Simulation summary

[DFT (r2SCAN)] Ce1 H1 O1 (#166): formation energy per atom = -2.35 eV per atom
[r2SCAN+rVV10] I4 Na1 Te1 (#119): formation energy per atom = -0.54 eV per atom
[DFT (r2SCAN)] Ba3Sr3Au4 (Amm2): formation energy per atom = -0.66 eV per atom
[DFT (r2SCAN)] V4Pt2CN (P-3m1): formation energy per atom = -0.79 eV per atom
[DFT (r2SCAN)] Co1 Ga3 Y8 (#186): formation energy per atom = -0.44 eV per atom
[DFT (r2SCAN)] Cu1 Ni4 Rh3 (#139): formation energy per atom = 0.04 eV per atom
[DFT (r2SCAN)] Cu3 Ga4 Ge1 Sr2 (#115): formation energy per atom = -0.35 eV per atom
[DFT (r2SCAN)] Cs1 F8 Pu2 (#12): formation energy per atom = -3.91 eV per atom
[r2SCAN+rVV10] La2 S6 Tl3 U1 (#12): formation energy per atom = -1.60 eV per atom
[r2SCAN+U+rVV10] Br2 Cl6 Ga2 V1 (#147): formation energy per atom = -1.26 eV per atom
[DFT (r2SCAN)] La1 Lu1 Ni2 Si4 (#38): formation energy per atom = -0.81 eV per atom
[DFT (r2SCAN)] Bi1 P1 Sc4 Se2 (#10): formation energy per atom = -1.52 eV per atom